DFT results

V_N-Zn_Al in w-AlN (μ_tot(q = +1) = 1 μB, μ_tot(q = 0) = 0 μB) was studied in HSE (remark: such values missed their lab check), where its emission bandwidth at 0 K for electron capture by a center of charge +1 equals 0.54 eV.
Hg on Si's site in zinc-blende SiGe (F-43m) (an ordered alloy, charge -1, spin 1/2, about Cs symmetry, nucleus: Ge with 4 Si at 2.39 to 2.40 Å, 3.82 Å from the atom with the most spin) was studied in HSE (remark: sensitive to the k-mesh), where its atomic spin population (Voronoi partitioning) equals 0.029 electrons, its PAW-sphere s spin population of the atom equals 0.002 electrons, its spin-up minus spin-down p occupation in the atom's PAW sphere equals 0.017 electrons and its d-projected spin magnetization within the atom's PAW sphere equals 0.001 electrons.